At the GGA-PBE level, tetragonal CoCu₂ in I4/mmm (+3.6% [001]/[100] shear strain) shows a density of states within about 0.2 eV of the Fermi level of 0.774 states/eV per atom, a mean Fermi velocity of 3.693 10⁵ m/s, a spin polarisation near the Fermi level of -61.58 % and a largest spin moment on one atom of 1.603 μB.

At the rVV10 level, B2 NbRu in Pm-3m shows a density of states within about 0.2 eV of the Fermi level of 1.664 states/eV per atom and a mean Fermi velocity of 3.055 10⁵ m/s.

According to GGA-PBEsol, rhombohedral HfV₂TiSi₄ in R3m has a density of states within about 0.2 eV of the Fermi level of 0.762 states/eV per atom.

According to r2SCAN meta-GGA, alpha-tantalum has a density of states within about 0.2 eV of the Fermi level of 1.255 states/eV per atom and a mean Fermi velocity of 6.179 10⁵ m/s.